DFT results

At the r²SCAN level, S on the Co sublattice at the Σ5 (310)[001] symmetric tilt GB of CoSi₂ with the fluorite structure (Γ = 1/0.89 atoms/nm²) (remark: not checked against measurements; a lower, rearranged form isn't counted; the host has moments that may be an artifact; the fracture surfaces are metastable) shows a change in ideal work of separation per segregant atom, Rice-Wang thermodynamic model, segregant at its most favourable site on either fracture surface (negative if embrittling) of -3.38 eV, a change in work of separation per unit area (solute at its most stable site on either fracture surface) of -0.61 J/m² and an energy to transfer the solute from a substitutional site in bulk CoSi₂ to its most stable site on either fracture surface of -3.87 eV.
At the r²SCAN-D4//ωB97X-D3(BJ) level, the gas-phase dissociative ionization e⁻ + W(CO)5(NCMe) → W(CO)5 + MeCN⁺ + 2 e⁻ (NCMe: acetonitrile) (remark: not checked against measurements) shows a thermodynamic energy threshold E_thr at 0 K of 13.26 eV.
According to r²SCAN+rVV10, the removal of one surface atom as Al(g) on initially clean Al(100) after adsorption of 18.9 O atoms per nm² (cell area 1.27 nm²) (remark: not checked against measurements; a rebuilt layer, which a real surface needn't reach; an upper bound) has an energy of removal at the most favourable site found, using surface ligands where any are needed of 4.46 eV.
According to RPBE, NiSi₂ (Fm3̄m) (remark: not checked against measurements) has a ρλ at constant λ of 12.6 ×10⁻¹⁶ Ω m².
At the r²SCAN level, an O atom (bonded to 2 In and 2 Zn; 3.00 Å from the defect) at an O vacancy holding one H (charge -1; as H on metal; the missing O was bonded to 1 In, 1 Ga and 1 Zn; nearest metals In at 1.5 Å, Ga at 1.7 Å, Zn at 1.9 Å, Zn at 3.4 Å and Zn at 3.4 Å) in amorphous InGaZnO4 of low density (5.24 g/cm³) (remark: not checked against measurements; a learned potential made the glass; metals trap two of the electrons, and in HSE06 such forms are almost never as stable as charge +1; without the cell's charged background, about 0.2 eV higher per unit of positive charge; with the core hole its sign may differ) shows a ΔEB(O 1s, initial state) with respect to the pristine-film O average of 0.18 eV and an O 1s binding energy shift in the initial-state approximation, relative to the same atom without the defect of -0.16 eV.
According to PBEsol, wurtzite AlN with Hf on 18.8% of the cation sites and compensating vacancies on 6.25% of the cation sites (stress-free, one quasi-random Al36Hf9N48 cell) (remark: the same calculation in r2SCAN+rVV10 missed its lab check) has a kt² of 22.9 %.
At the rev-vdW-DF2 level, the reaction SiClI3* → SiI3* + Cl* on Co/Si-terminated CoSi(100) (remark: not checked against measurements; an adsorbate has partly split) shows a ΔE_rxn (species adsorbed separately) of -0.18 eV.
According to optB88-vdW//rev-vdW-DF2, the reaction SiH2Cl2* → SiHCl2* + H* on Si-terminated C54-TiSi2(111) precovered with 3.7 N(CH3)2 per nm² (1.36 nm² cell) (remark: the same calculation in rev-vdW-DF2 missed its lab check on clean surfaces' barriers; the layer rearranges into a higher form than its reference, and a lower one may exist) has a reverse reaction barrier with respect to separately adsorbed products of 0.92 eV and a transition-state energy relative to the gas-phase reactant of 0.02 eV.
According to r²SCAN on r²SCAN+rVV10 geometries, a surface Ru atom (bonded to 2 H and 9 Ru, and to N of the adsorbate; 0.1 Å above the adsorbate-free surface's top heavy atom) beside reacted NH2 (turned into NH3 (with H from the slab, on Ru)) on Ru(0001)-(1×1)-H with H in all fcc hollows (surface coverage 0.99 nm⁻²) (remark: other products may be lower) has a ground-state Bader charge of Ru of 0.26 e and a Bader atomic charge q(Ru) in the core-hole final state, hole charge counted of -0.05 e.
At the DD-PBE0 on HSE06 geometries level, Cu on Zn's site next to F on O's site in wurtzite ZnO (P63mc) (charge +1, spin 1/2, about Cs symmetry, nucleus: F with 3 Zn at 2.10 to 2.12 Å, part of the defect, 2.48 Å from the atom with the most spin) shows an isotropic ¹⁹F hyperfine coupling constant of -14.3 MHz, an anisotropic hf coupling A_aniso of ¹⁹F (A∥ = A_iso + 2A_aniso) of 2.93 MHz and a local spin population from Voronoi analysis of -0.002 electrons.
According to r²SCAN, InP (F4̄3m) (under [100] uniaxial compressive stress) has a stiffness of the softest long-wavelength acoustic mode at 24% compressive strain of 5.2 GPa.
At the LDA on PBEsol geometries level, Al lattice sites left vacant at random in CuAl₂ (I4/mcm) (Al-site fraction 18%, overall site fraction 11.9/100) (remark: the lattice partly rebuilt itself on relaxing; a cell changed shape, which a film might not allow) shows a DOS at EF of 0.31 states/(eV atom).